ScInS3, Y substituting for Sc in a sheet, 1 in 4 / hybrid DFT (HSE06) (remark: doubtful) / E$_{vac}$ − E$_{VBM}$: 7.12 eV
mercuric telluride (#154), Ge on the Hg site, 1 out of 12 / B1WC / computed largest E$_g$ near the Fermi energy: 1.253 eV / computed gap between the highest occupied and lowest unoccupied levels: 1.253 eV; vs measured: undoped HgTe (F-43m): band gap 0.0 eV (300 K)
CaIrO3-type sodium nickel fluoride / DFT (PBEsol) (remark: not the ground state) / largest on-site spin moment: 1.643 Bohr magnetons; vs measured: NaNiF3 (perovskite, Pnma): ordered moment 2.2 μB (for Ni, neutron diffraction)
Y2CoAg (P4/mmm), (110) surface, 7.1 Å film / hybrid DFT (HSE06) (remark: doubtful) / density of states within about 0.2 eV of the Fermi energy: 0.540 states/eV per atom
BaCuSn$_2$ (#63) / DFT (PBEsol) / atomic volume: 26.4 Å³/atom
BaLa$_2$FeS$_5$ (#140), Cr on the Fe site, 1 out of 4 / hybrid DFT (HSE06) / computed largest E$_g$ near the Fermi energy: 1.530 eV / computed gap between the highest occupied and lowest unoccupied levels: 1.530 eV / M$_{tot}$ per cell: 16 Bohr magnetons / largest on-site spin moment: 3.463 Bohr magnetons
ScTa4Fe5 (P4/mmm), (110) surface, 8.6 Å film / HISS / net spin moment: 0.64 Bohr magnetons per atom
Ag4Al7 (C2/m) / DFT (PBEsol) / bulk modulus: 98 GPa
In3AlSb4 (Amm2), neutral Al-on-In antisite (site 2 of 2), 32-atom cell, from the pure elements / r2SCAN+D3(BJ)-ATM / energy of formation: 0.00 eV
2H delafossite copper(I) aluminate, Br on the O site, 1 out of 16 / hybrid DFT (HSE06) (remark: doubtful: the moment doesn't fit the electron count, so bands are partly filled on this k-mesh) / computed largest E$_g$ near the Fermi energy: 1.904 eV / computed gap between the highest occupied and lowest unoccupied levels: 0.000 eV / M$_{tot}$ per cell: 0.505 Bohr magnetons / largest on-site spin moment: 0.130 Bohr magnetons
La3BiS2 (P-3m1), (11-20) surface, 8.6 Å film / vdW-DF-C09 / computed band gap E$_g$: 0.00 eV
Ti$_2$CSi MAX phase, Ga on the Si site, 1 out of 8 / r2SCAN+rVV10 / density of states within about 0.4 eV of the Fermi energy: 0.357 states/eV per atom
Zr4NbAu3 (P4/mmm), Cd substituting for Au (8-fold site), 1 in 12 / hybrid DFT (HSE06) / density of states within about 0.4 eV of the Fermi energy: 0.898 states/eV per atom
Mg$_2$CoSn (#194), In on the Sn site, 1 out of 8 / mTASK / density of states within about 0.4 eV of the Fermi energy: 0.648 states/eV per atom
LiTaIrAl (F-43m), (110) surface, 19.4 Å film / hybrid DFT (HSE06) (remark: doubtful: it includes the strain energy of another functional's geometry) / surface energy: 2.64 J/m^2
Ba2Sr6Ca (C2/m) / DFT (r2SCAN) / unit cell dimension a: 13.45 Å / b lattice parameter: 6.171 Å / cell length c: 12.89 Å / density: 2.720 g/cm^3 / mean distance to the closest neighbouring atom: 4.192 Å / β (conventional cell): 106.4 °
(1 1 0)-oriented HfFe$_2$Ge surface (#225), slab thickness = 12.5 Å / DFT (PBEsol) (remark: doubtful) / work function: 4.33 eV
(11$\bar{2}$0)-oriented cesium dibromoiodide surface (#166), slab thickness = 12.8 Å / r2SCAN+SOC / computed band gap E$_g$: 2.13 eV
(1 0 0)-oriented Sr$_2$ScO$_3$F surface (#129), slab thickness = 4.0 Å / DFT (PBEsol) / EA: 1.35 eV
double perovskite Sr$_2$CoNbO$_6$ (#225) / DFT (r2SCAN) / unit cell dimension a: 7.769 Å
YRhAu$_2$ (#139), neutral Rh interstitial, 36-site supercell / N12 / density of states within about 0.4 eV of the Fermi energy: 0.446 states/eV per atom
Sb$_2$STe$_2$ (#166), 2D sheet, 1 monolayer / r2SCAN+rVV10 / hole eff. mass (directional harmonic avg.): 0.248 m_e
(10$\bar{1}$0)-oriented VCu$_2$ surface (#191), slab thickness = 7.2 Å / optB86b-vdW / density of states within about 0.2 eV of the Fermi energy: 1.006 states/eV per atom
Ge$_2$Te$_3$ (#166) / DFT (PBEsol) / density of states within about 0.2 eV of the Fermi energy: 0.543 states/eV per atom
K$_2$NaTlI$_4$ (#10), neutral O interstitial, 32 atoms per supercell, pure elements as reference / MACE-MPA-0 (machine-learned potential) / energy of formation: 0.01 eV
Ag$_5$AuSn$_2$ (#38) / hybrid DFT (HSE06) / atomic volume: 19.5 Å³/atom
Zr5SnGe2 (Fmmm), Ga substituting for Sn, 1 in 4 / PET-MAD-S 1.6 (machine-learned potential) / ΔE$_{sub}$: 0.36 eV
(0 0 1)-oriented TiPd$_4$ surface (#87), slab thickness = 7.7 Å / BLYP (remark: doubtful: it includes the strain energy of another functional's geometry) / surface energy: 1.03 J/m^2
TiVGe (#139) / DFT (r2SCAN) / computed band gap E$_g$: 0.00 eV
Ag$_2$SnTe$_3$ (#36) / PET-OMat-S (machine-learned potential) / atomic volume: 34.5 Å³/atom
ordered Li$_2$SiSe$_{2.5}$S$_{0.5}$ (#8) / DFT-LDA / atomic volume: 21.3 Å³/atom
LiH$_3$S$_2$ (#12) / r2SCAN+D3(BJ) / m$_e$*: 0.55 m_e